compound	space group	method	remark	result
SrMn₂Co₂Ge₃	#99	r2SCAN meta-GGA	not an altermagnet	spin polarisation of the current along its most favourable direction 0.00 %; largest altermagnetic band splitting 0.00 eV; mean altermagnetic spin-splitting energy ⟨ΔE⟩ 0.000 eV
CsBC₂O₆ (1 0 2) surface	#122	r2SCAN meta-GGA	-	surface energy γ 0.51 J m-2
Fe₃In₂GaO₉ (112̄0) surface	#193	r2SCAN+U	-	surface energy γ 1.31 J m-2
Pd₂AuGaO₅	#11	r2SCAN meta-GGA	-	formation energy per atom -0.86 eV/atom
Au₂Al₃Si₅	#63	r2SCAN meta-GGA	-	density 5.24 g/cm³; energy relative to competing phases 85 meV/atom; cohesive energy E_c 4.24 eV/atom; density of states at the Fermi level 0.19 per eV per atom
BaGeSi	#62	r2SCAN meta-GGA	-	density 4.37 g/cm³; energy relative to competing phases 12 meV/atom; cohesive energy E_c 4.06 eV/atom
MnPd2	P4/mmm	r2SCAN meta-GGA	-	shear modulus G 66 GPa; Young's modulus of elasticity 174 GPa
TiIr₂O₇	#65	r2SCAN+rVV10	-	site magnetic moment (max.) 0.43 μB; μ_0M 0.00 T; FM stabilisation energy against the most favourable competing order -20 meV per magnetic atom
BaY₂Mg₂C₃	#6	r2SCAN meta-GGA	the magnetic order is undecided	net magnetization 0.01 μB per atom
SrRu₂Si	#139	r2SCAN meta-GGA	-	net magnetization 0.27 μB per atom
Mg₂PdPt	#4	r2SCAN meta-GGA	-	formation energy per atom -0.70 eV/atom
LaFeO₃ (3 1 0) surface	#63	r2SCAN meta-GGA	-	VBM depth below vacuum 4.50 eV